{"compound": "Sn3Si(110) slab", "space_group": "I-42d", "system": "5.6 Å thin film", "method": "rev-vdW-DF2", "electron work function [eV]": 4.31}